{"formula": "Ho1 K2 La1 S4", "sg": "P2/m", "xc": "r2SCAN+rVV10", "electron mass 3° off the a-axis [m_e]": 0.57, "m_e* along b [m_e]": 0.60, "effective mass of electrons at an angle of 3° to the normal of the ab plane [m_e]": 0.81}
{"formula": "GeVTe4", "sg": "Cmc21", "xc": "r2SCAN+rVV10", "electron effective mass along [001] [m_e]": 0.99, "conduction-band effective mass along a [m_e]": 1.2, "m_e* along b [m_e]": 8.7}
{"formula": "Ac1 Cs3 La2 S6", "sg": "C2/m", "xc": "r2SCAN+rVV10", "effective mass of electrons at an angle of 8° to the normal of the ab plane [m_e]": 0.61, "electron effective mass perpendicular to that direction [m_e]": 0.56}
{"formula": "C14H13NO", "sg": "Pc", "xc": "r2SCAN+rVV10", "m_e* along b [m_e]": 1.3, "electron effective mass at 6° from the c axis [m_e]": 2.9, "electron effective mass at 6° from the normal to the bc plane [m_e]": 7.5}